Simulation summary

* NbN [Fm-3m]: PBE total density of states (TDOS) at EF 0.436 states/eV per atom, ⟨vF⟩ 8.860 10⁵ m/s, ΔE relative to P63/mmc 155.2 meV/atom
* AsCu₃ [Pm-3m, no. 221]: PBE (remark: doubtful) total density of states (TDOS) at EF 0.295 states/eV per atom, ⟨vF⟩ 9.161 10⁵ m/s